Simulation summary

With RPBE, we obtain for Co/Cu(110) (single adatom, 3% biaxial tensile strain) (remark: the same calculation in r2SCAN+rVV10 missed its lab check on metal adatoms; the adatom is metastable, as it's lower once it enters or rearranges the surface) an adsorption energy relative to the free atom (negative = bound) of -3.019 eV.

Calculations on an isolated Co adatom on Pt(111) covered with 0.25 ML of S with PBEsol (remark: the same calculation in r2SCAN+rVV10 missed its lab check on metal adatoms; the added element's arrangement is assumed) yield an adsorption energy relative to the free atom (negative = bound) of -4.025 eV.